Simulation summary

DFT (LDA) predicts that a 2D sheet of CuSn3O4 (Amm2, orthorhombic) (thickness 1 layer) has a cleavage energy of 0.4 J/m².
SevenNet-l3i5 (machine-learned potential) gives substitutional Ag (Ag_Fe) in hcp iron (P63/mmc, hexagonal) (1/36 substitution) a substitution energy of 1.7 eV.
r2SCAN+rVV10 gives Pb substituting for K in RbKZnGe (Amm2) (1 in 8) (remark: doubtful: the moment doesn't fit the electron count, so bands are partly filled on this k-mesh) a computed gap between filled and empty levels of 0.000 eV.
DFT-PBEsol predicts that the (110) surface of Ta5W4Cu (P4/mmm) (6.8 Å film) has a work function of 4.9 eV.
DFT-HSE06 predicts that a neutral vacant Bi site (Vac_Bi) in BiAgLa2 (P4/mmm, tetragonal) (32-atom cell, μ_i = μ_i(pure element)) (remark: doubtful: it includes the strain energy of another functional's geometry) has a formation energy of 2.9 eV.
HSEsol+SOC gives the (110) surface of WRu2Si (P4/mmm) (6.0 Å film) a density of states within about 0.2 eV of the Fermi level of 0.473 states/eV per atom.
DFT-PBEsol predicts that CuPt2Co2 (Imm2, orthorhombic) has a lattice constant a of 2.651 Å, a lattice constant b of 3.586 Å, a lattice constant c of 13.34 Å, a density of 14.97 g/cm³, a mean distance to the nearest neighbour of 2.481 Å and a shortest distance between two atoms of 2.420 Å.
DFT-r2SCAN predicts that Sn incorporated on the Ta sublattice (Sn_Ta) in copper(II) tantalate (Immm, orthorhombic) (1/8 substitution) has a substitution energy of 6.3 eV.